DFT results

[SevenNet-l3i5 (machine-learned potential)] monoclinic SnGe4Se5 [C2/m, monoclinic]: E_form = -0.25 eV atom⁻¹
[LDA] tetragonal TlAg2Se2 [I4/mmm, tetragonal] (remark: doubtful: it includes the strain energy of another functional's geometry): E_form = -0.04 eV atom⁻¹